Relaxed structures from a DFT study of SiH3SiH2SiH2 adsorbed on Si-terminated Mo3Si(110) precovered with 7.4 Br per nm²

They can include metastable forms and reference structures, such as a clean host or a free molecule. Learned potentials proposed many of the starting structures, and made any amorphous part.

A slab (Br10H7Mo48Si27), relaxed in rev-vdW-DF2 with the first 32 atoms held:
92
Lattice="11.9807 0 0 -3.9936 11.2955 0 0 0 27.5" pbc="T T F"
Si 5.99 0 6
Si 9.984 1.412 6
Si 1.997 2.824 6
Si 5.99 4.236 6
Si -1.997 5.648 6
Si 1.997 7.06 6
Si 5.99 8.472 6
Si -1.997 9.884 6
Mo 0.499 0.706 6.865
Mo 3.494 0.706 6.865
Mo -0.499 3.53 6.865
Mo 8.486 3.53 6.865
Mo 4.493 6.354 6.865
Mo 7.488 6.354 6.865
Mo 0.499 9.178 6.865
Mo 3.494 9.178 6.865
Mo 7.987 0.706 7.729
Mo 5.99 2.118 7.729
Mo 3.994 3.53 7.729
Mo 1.997 4.942 7.729
Mo 0 6.354 7.729
Mo -1.997 7.766 7.729
Mo 7.987 9.178 7.729
Mo 5.99 10.589 7.729
Mo 1.498 2.118 8.594
Mo 10.483 2.118 8.594
Mo 6.489 4.942 8.594
Mo 9.485 4.942 8.594
Mo 2.496 7.766 8.594
Mo 5.491 7.766 8.594
Mo -1.498 10.589 8.594
Mo 1.498 10.589 8.594
Si 4.007 1.42 9.431
Si 7.992 2.81 9.449
Si 0.005 4.258 9.428
Si 3.98 5.656 9.403
Si 7.983 7.05 9.427
Si 4.003 9.886 9.423
Si 7.976 11.291 9.417
Si 0 8.452 9.451
Mo 6.53 0.753 10.34
Mo 5.462 3.457 10.315
Mo 2.545 3.615 10.301
Mo -2.523 9.08 10.31
Mo 6.542 9.273 10.344
Mo 9.43 0.617 10.352
Mo 1.428 6.293 10.388
Mo -1.444 6.426 10.394
Mo 2.005 0.704 11.052
Mo 0.01 2.131 11.119
Mo 9.993 3.558 11.113
Mo 7.974 4.925 11.14
Mo 5.974 6.312 11.094
Mo 4.001 7.77 11.088
Mo 0.006 10.586 11.143
Mo 2.001 9.197 11.154
Mo 4.446 1.987 12.041
Mo 3.627 5.059 12.046
Mo 8.4 7.596 12.013
Mo 7.54 2.226 12.075
Mo 4.349 10.36 12.14
Mo 7.613 10.824 12.068
Mo 0.37 4.721 12.162
Mo -0.394 7.984 12.248
Si 2.027 2.813 12.649
Si 10.001 1.413 12.682
Si 1.994 7.099 12.736
Si 5.97 8.43 12.66
Si -2.005 9.908 12.667
Si 5.971 4.159 12.847
Si 9.917 5.611 12.841
Si 5.978 0.033 12.866
H 3.593 4.891 13.938
Br 3.227 2.04 14.514
Br 8.741 2.086 14.545
Br 7.276 7.66 14.451
Br -3.238 10.73 14.547
Si 3.227 6.325 14.555
H 4.539 7.03 14.561
Br 0.551 4.358 14.688
Br 4.65 9.95 14.658
Br -0.354 8.097 14.761
Br 9.492 5.408 15.085
Br 1.576 11.073 15.118
Br 6.08 4.332 15.165
Si 2.589 6.033 16.808
H 1.191 6.518 16.994
H 1.849 2.954 17.334
H 3.514 7.005 17.482
H 4.234 3.39 17.605
Si 2.863 3.931 17.824
H 2.653 4.148 19.288

A slab (Br10H7Mo48Si27), relaxed in rev-vdW-DF2 with the first 32 atoms held:
92
Lattice="11.9807 0 0 -3.9936 11.2955 0 0 0 27.5" pbc="T T F"
Si 5.99 0 6
Si 9.984 1.412 6
Si 1.997 2.824 6
Si 5.99 4.236 6
Si -1.997 5.648 6
Si 1.997 7.06 6
Si 5.99 8.472 6
Si -1.997 9.884 6
Mo 0.499 0.706 6.865
Mo 3.494 0.706 6.865
Mo -0.499 3.53 6.865
Mo 8.486 3.53 6.865
Mo 4.493 6.354 6.865
Mo 7.488 6.354 6.865
Mo 0.499 9.178 6.865
Mo 3.494 9.178 6.865
Mo 7.987 0.706 7.729
Mo 5.99 2.118 7.729
Mo 3.994 3.53 7.729
Mo 1.997 4.942 7.729
Mo 0 6.354 7.729
Mo -1.997 7.766 7.729
Mo 7.987 9.178 7.729
Mo 5.99 10.589 7.729
Mo 1.498 2.118 8.594
Mo 10.483 2.118 8.594
Mo 6.489 4.942 8.594
Mo 9.485 4.942 8.594
Mo 2.496 7.766 8.594
Mo 5.491 7.766 8.594
Mo -1.498 10.589 8.594
Mo 1.498 10.589 8.594
Si 11.974 -0.001 9.409
Si 3.997 1.415 9.411
Si 7.984 2.812 9.447
Si 0.001 4.25 9.44
Si 3.982 5.652 9.414
Si 7.989 7.057 9.412
Si 4.007 9.903 9.443
Si 0.001 8.449 9.45
Mo 6.537 0.746 10.343
Mo 5.431 3.442 10.31
Mo 2.54 3.627 10.318
Mo -2.523 9.072 10.308
Mo 6.533 9.279 10.32
Mo 9.428 0.648 10.364
Mo 1.438 6.291 10.394
Mo -1.431 6.416 10.392
Mo 1.998 0.706 11.045
Mo -0.013 2.121 11.128
Mo 7.993 4.938 11.099
Mo 5.982 6.344 11.084
Mo 4.004 7.782 11.097
Mo 0.002 10.581 11.134
Mo 9.985 3.537 11.154
Mo 2.006 9.202 11.151
Mo 4.377 1.928 12.016
Mo 8.391 7.582 12.005
Mo 7.595 10.802 12.015
Mo 7.567 2.202 12.076
Mo 3.643 5.072 12.093
Mo 0.379 4.738 12.176
Mo -0.396 7.973 12.239
Mo 4.376 10.424 12.192
Si 1.993 2.803 12.648
Si 5.979 4.222 12.66
Si 2 7.125 12.741
Si 5.979 8.48 12.653
Si -2.012 9.897 12.655
Si 9.959 1.424 12.847
Si 9.906 5.606 12.844
Si 5.968 0.008 12.864
H 3.686 4.975 14.02
Br 3.235 2.078 14.513
Br 7.228 7.621 14.457
Br -3.221 10.705 14.509
Br 6.83 3.151 14.592
Si 3.223 6.419 14.58
H 4.548 7.103 14.598
Br 0.618 4.511 14.699
Br 4.596 10.007 14.706
Br -0.402 8.061 14.752
Br 10.257 1.788 15.084
Br 9.453 5.343 15.076
Br 1.487 11.001 15.097
Si 2.609 6.194 16.84
H 1.157 6.438 17.067
H 4.678 3.81 17.254
H 2.365 3.059 17.434
H 3.393 7.308 17.47
Si 3.319 4.155 17.769
H 3.387 4.308 19.253

A slab (Br10H7Mo48Si27), relaxed in rev-vdW-DF2 with the first 32 atoms held:
92
Lattice="11.9807 0 0 -3.9936 11.2955 0 0 0 27.5" pbc="T T F"
Si 5.99 0 6
Si 9.984 1.412 6
Si 1.997 2.824 6
Si 5.99 4.236 6
Si -1.997 5.648 6
Si 1.997 7.06 6
Si 5.99 8.472 6
Si -1.997 9.884 6
Mo 0.499 0.706 6.865
Mo 3.494 0.706 6.865
Mo -0.499 3.53 6.865
Mo 8.486 3.53 6.865
Mo 4.493 6.354 6.865
Mo 7.488 6.354 6.865
Mo 0.499 9.178 6.865
Mo 3.494 9.178 6.865
Mo 7.987 0.706 7.729
Mo 5.99 2.118 7.729
Mo 3.994 3.53 7.729
Mo 1.997 4.942 7.729
Mo 0 6.354 7.729
Mo -1.997 7.766 7.729
Mo 7.987 9.178 7.729
Mo 5.99 10.589 7.729
Mo 1.498 2.118 8.594
Mo 10.483 2.118 8.594
Mo 6.489 4.942 8.594
Mo 9.485 4.942 8.594
Mo 2.496 7.766 8.594
Mo 5.491 7.766 8.594
Mo -1.498 10.589 8.594
Mo 1.498 10.589 8.594
Si 3.991 1.418 9.418
Si 7.965 2.805 9.447
Si 0.018 4.223 9.418
Si 3.988 5.641 9.419
Si 7.983 7.072 9.416
Si 4.01 9.902 9.438
Si 7.984 11.29 9.407
Si 0.002 8.459 9.455
Mo 5.406 3.441 10.348
Mo 1.447 6.276 10.33
Mo -1.455 6.414 10.333
Mo -2.52 9.094 10.309
Mo 6.537 9.27 10.329
Mo 9.425 0.635 10.367
Mo 6.528 0.748 10.389
Mo 2.582 3.634 10.37
Mo 2.009 0.707 11.093
Mo -0.026 2.098 11.084
Mo 9.98 3.534 11.128
Mo 8.012 4.947 11.084
Mo 5.99 6.336 11.081
Mo 4 7.778 11.13
Mo 2.01 9.209 11.114
Mo 0.012 10.594 11.146
Mo 0.328 4.781 12.019
Mo 8.424 7.588 12.024
Mo 7.625 10.8 12.026
Mo 4.291 1.926 12.149
Mo 7.613 2.233 12.068
Mo -0.452 7.881 12.109
Mo 3.696 5.237 12.207
Mo 4.431 10.4 12.199
Si 1.932 2.797 12.645
Si 6.022 4.259 12.648
Si 1.995 7.111 12.651
Si 6.007 8.437 12.656
Si -1.987 9.816 12.706
Si 9.99 1.435 12.832
Si 9.973 5.662 12.843
Si 2.016 11.286 12.863
Br 7.069 3.346 14.519
Br 0.9 3.834 14.478
Br 7.199 7.579 14.485
Br -3.216 10.754 14.529
Br 0.646 7.41 14.559
Br 3.928 2.015 14.664
Br 3.921 5.569 14.726
Br 4.709 10.109 14.719
Br 10.201 1.812 15.085
Br 9.795 5.465 15.142
Si 1.571 10.737 15.171
H 2.204 9.399 15.333
H 0.094 10.486 15.272
H 7.562 1.441 16.784
Si 6.336 0.63 17.049
H 5.277 1.532 17.601
H 3.971 9.38 18.008
Si 2.856 10.205 18.564
H 1.661 9.326 18.742
H 3.263 10.732 19.902

A slab (Br10H7Mo48Si27), relaxed in rev-vdW-DF2 with the first 32 atoms held:
92
Lattice="11.9807 0 0 -3.9936 11.2955 0 0 0 27.5" pbc="T T F"
Si 5.99 0 6
Si 9.984 1.412 6
Si 1.997 2.824 6
Si 5.99 4.236 6
Si -1.997 5.648 6
Si 1.997 7.06 6
Si 5.99 8.472 6
Si -1.997 9.884 6
Mo 0.499 0.706 6.865
Mo 3.494 0.706 6.865
Mo -0.499 3.53 6.865
Mo 8.486 3.53 6.865
Mo 4.493 6.354 6.865
Mo 7.488 6.354 6.865
Mo 0.499 9.178 6.865
Mo 3.494 9.178 6.865
Mo 7.987 0.706 7.729
Mo 5.99 2.118 7.729
Mo 3.994 3.53 7.729
Mo 1.997 4.942 7.729
Mo 0 6.354 7.729
Mo -1.997 7.766 7.729
Mo 7.987 9.178 7.729
Mo 5.99 10.589 7.729
Mo 1.498 2.118 8.594
Mo 10.483 2.118 8.594
Mo 6.489 4.942 8.594
Mo 9.485 4.942 8.594
Mo 2.496 7.766 8.594
Mo 5.491 7.766 8.594
Mo -1.498 10.589 8.594
Mo 1.498 10.589 8.594
Si 4.003 1.406 9.412
Si 7.969 2.809 9.416
Si -0.016 4.247 9.431
Si 7.999 7.05 9.415
Si -0.008 8.448 9.418
Si 3.991 9.899 9.441
Si 7.984 11.285 9.447
Si 3.988 5.643 9.461
Mo 9.45 0.642 10.334
Mo 5.41 3.469 10.312
Mo 2.528 3.588 10.332
Mo -2.548 9.092 10.319
Mo 6.523 9.235 10.33
Mo 6.539 0.767 10.375
Mo 1.458 6.275 10.35
Mo -1.425 6.437 10.405
Mo 1.996 0.735 11.089
Mo 0 2.12 11.147
Mo 9.968 3.499 11.119
Mo 7.973 4.934 11.075
Mo 4.019 7.777 11.134
Mo 1.99 9.155 11.108
Mo -0.015 10.573 11.093
Mo 5.988 6.375 11.158
Mo 4.333 1.968 12.025
Mo 7.641 2.297 12.038
Mo 8.326 7.599 12.025
Mo 0.4 4.731 12.067
Mo 4.423 10.438 12.075
Mo 7.538 10.713 12.054
Mo 3.581 4.986 12.169
Mo -0.341 8.046 12.181
Si 5.941 4.215 12.681
Si 9.937 5.579 12.718
Si 1.977 7.048 12.706
Si -2.006 9.919 12.653
Si 1.972 11.22 12.736
Si 2.014 2.826 12.85
Si 9.97 1.354 12.851
Si 6.026 8.544 12.868
H 3.682 4.901 14.081
Br 4.575 0.932 14.465
Br 7.151 3.298 14.536
Br -0.488 4.807 14.512
Br 8.651 6.689 14.481
Si 2.914 6.199 14.645
Br 3.443 10.373 14.552
Br -3.171 10.532 14.553
Br -0.175 8.326 14.72
H 4.071 7.087 14.934
Br 10.138 1.565 15.135
Br 1.829 2.54 15.157
Br 6.05 8.456 15.212
Si 2.256 5.652 16.824
H 4.515 3.377 16.958
H 1.006 4.886 17.068
H 2.129 7.016 17.434
H 5.336 5.6 17.498
Si 4.203 4.642 17.683
H 4.041 4.352 19.14

A slab (Br10Mo48Si24), relaxed in rev-vdW-DF2 with the first 32 atoms held:
82
Lattice="11.9807 0 0 -3.9936 11.2955 0 0 0 27.5" pbc="T T F"
Si 5.99 0 6
Si 9.984 1.412 6
Si 1.997 2.824 6
Si 5.99 4.236 6
Si -1.997 5.648 6
Si 1.997 7.06 6
Si 5.99 8.472 6
Si -1.997 9.884 6
Mo 0.499 0.706 6.865
Mo 3.494 0.706 6.865
Mo -0.499 3.53 6.865
Mo 8.486 3.53 6.865
Mo 4.493 6.354 6.865
Mo 7.488 6.354 6.865
Mo 0.499 9.178 6.865
Mo 3.494 9.178 6.865
Mo 7.987 0.706 7.729
Mo 5.99 2.118 7.729
Mo 3.994 3.53 7.729
Mo 1.997 4.942 7.729
Mo 0 6.354 7.729
Mo -1.997 7.766 7.729
Mo 7.987 9.178 7.729
Mo 5.99 10.589 7.729
Mo 1.498 2.118 8.594
Mo 10.483 2.118 8.594
Mo 6.489 4.942 8.594
Mo 9.485 4.942 8.594
Mo 2.496 7.766 8.594
Mo 5.491 7.766 8.594
Mo -1.498 10.589 8.594
Mo 1.498 10.589 8.594
Si 3.996 1.419 9.421
Si 7.971 2.815 9.437
Si -0.015 4.244 9.436
Si 3.985 5.646 9.429
Si 7.998 7.057 9.429
Si -0.003 8.481 9.441
Si 4.001 9.893 9.441
Si -3.979 11.282 9.421
Mo 9.435 0.645 10.324
Mo 6.529 0.762 10.334
Mo 5.433 3.465 10.317
Mo 2.543 3.623 10.323
Mo 1.418 6.281 10.332
Mo 6.56 9.248 10.313
Mo -1.438 6.471 10.371
Mo -2.542 9.053 10.37
Mo 1.999 0.721 11.064
Mo -0.016 2.106 11.137
Mo 9.972 3.497 11.103
Mo 7.99 4.944 11.11
Mo 5.992 6.36 11.142
Mo 3.99 7.768 11.072
Mo 2.001 9.193 11.158
Mo 0.012 10.599 11.152
Mo 4.394 1.958 12.047
Mo 7.568 10.771 12.028
Mo 7.582 2.224 12.069
Mo 0.401 4.738 12.08
Mo 3.629 5.098 12.09
Mo 4.391 10.507 12.064
Mo 8.305 7.502 12.237
Mo -0.329 8.022 12.245
Si 2.001 2.848 12.687
Si 5.937 4.209 12.704
Si 9.972 5.601 12.668
Si 2.018 7.064 12.67
Si 5.977 8.499 12.667
Si -1.993 9.935 12.663
Si 6.039 0.07 12.867
Si 9.923 1.363 12.853
Br -0.747 4.878 14.531
Br -3.23 10.685 14.507
Br 3.293 2.147 14.582
Br 7.112 3.406 14.59
Br 3.014 6.066 14.602
Br 4.938 9.337 14.585
Br 8.159 7.25 14.756
Br -0.302 8.227 14.752
Br 10.138 1.595 15.141
Br 1.858 11.051 15.131
